First-principles data

Within PBEsol, K3BiF6 (R3) is found to have a c44 of 11.83 GPa, a maximum phonon frequency at Γ (simulation cell) of 419.8 1/cm, a Poisson's ratio from the Hill-averaged bulk and shear moduli of 0.325, a longitudinal sound velocity v_l (polycrystalline) of 3.347 km s⁻¹, a polycrystalline transverse sound velocity of 1.704 km s⁻¹ and an elastic Debye temperature θ_D of 209.8 K.
Within PBEsol, MgZrIrTl (F-43m) is found to have a c44 of 79.58 GPa and a Poisson's ratio from the Hill-averaged bulk and shear moduli of 0.383.
Within PBEsol, Pd2AgSb (Fm-3m) is found to have a c44 of 53.95 GPa, an isotropically averaged Drude plasma energy of 6.188 eV, a directionally averaged resistivity–mean free path product of 10.92 10⁻¹⁶ Ω m² and a Poisson's ratio from the Hill-averaged bulk and shear moduli of 0.419.
Within PET-OMat-S (machine-learned potential), ScW2B6 (P6/mmm) is found to have a c44 of 192.2 GPa, a Poisson's ratio from the Hill-averaged bulk and shear moduli of 0.239, a longitudinal sound velocity v_l (polycrystalline) of 7.034 km s⁻¹, a polycrystalline transverse sound velocity of 4.122 km s⁻¹ and an elastic Debye temperature θ_D of 652.7 K.
CrNi5 (P4/mmm) was studied in MACE-MPA-0 (machine-learned potential), where its c44 equals 130.3 GPa, its Poisson's ratio from the Hill-averaged bulk and shear moduli equals 0.305, its longitudinal sound velocity v_l (polycrystalline) equals 6.232 km s⁻¹, its polycrystalline transverse sound velocity equals 3.299 km s⁻¹ and its elastic Debye temperature θ_D equals 494.2 K.
ordered Hg0.4Zn0.6S0.8Se0.2 (R3m) was studied in Stillinger-Weber (force field), where its c44 equals 24.11 GPa, its Poisson's ratio from the Hill-averaged bulk and shear moduli equals 0.349, its longitudinal sound velocity v_l (polycrystalline) equals 4.397 km s⁻¹, its polycrystalline transverse sound velocity equals 2.118 km s⁻¹ and its elastic Debye temperature θ_D equals 251.6 K.
ordered Ga0.75Al0.25Sb0.25As0.75 (P3m1) was studied in optB88-vdW, where its c44 equals 29.03 GPa, its Poisson's ratio from the Hill-averaged bulk and shear moduli equals 0.240, its estimated Vickers hardness (empirical correlation) equals 5.270 GPa, its longitudinal sound velocity v_l (polycrystalline) equals 4.642 km s⁻¹, its polycrystalline transverse sound velocity equals 2.715 km s⁻¹ and its elastic Debye temperature θ_D equals 304.4 K.
NiCuZnAl (F-43m) was studied in PBEsol, where its c44 equals 113.0 GPa and its Poisson's ratio from the Hill-averaged bulk and shear moduli equals 0.348.
Within PET-OMAD-S (machine-learned potential), Ca2IrH5 (I4mm) is found to have a c44 of 34.43 GPa, a Poisson's ratio from the Hill-averaged bulk and shear moduli of 0.189, a longitudinal sound velocity v_l (polycrystalline) of 4.564 km s⁻¹, a polycrystalline transverse sound velocity of 2.827 km s⁻¹ and an elastic Debye temperature θ_D of 413.2 K.
Within HSEsol, ScAgCuAl (F-43m) is found to have a c44 of 63.05 GPa, a Poisson's ratio from the Hill-averaged bulk and shear moduli of 0.332, a longitudinal sound velocity v_l (polycrystalline) of 5.153 km s⁻¹, a polycrystalline transverse sound velocity of 2.583 km s⁻¹ and an elastic Debye temperature θ_D of 342.5 K.
Within SevenNet-l3i5 (machine-learned potential), NbVN (P4/nmm) is found to have a c44 of 99.86 GPa, a Poisson's ratio from the Hill-averaged bulk and shear moduli of 0.267, a longitudinal sound velocity v_l (polycrystalline) of 7.240 km s⁻¹, a polycrystalline transverse sound velocity of 4.085 km s⁻¹ and an elastic Debye temperature θ_D of 589.6 K.
BaBi2S6 (P-31m) was studied in PBEsol, where its c44 equals 11.45 GPa, its maximum phonon frequency at Γ (simulation cell) equals 289.7 1/cm, its Poisson's ratio from the Hill-averaged bulk and shear moduli equals 0.404, its longitudinal sound velocity v_l (polycrystalline) equals 3.047 km s⁻¹, its polycrystalline transverse sound velocity equals 1.222 km s⁻¹ and its elastic Debye temperature θ_D equals 133.8 K.